InSTe (space group P2₁/c, monoclinic) | r2SCAN+rVV10 (remark: has imaginary modes; without LO-TO splitting) | highest zone-center phonon 322 cm⁻¹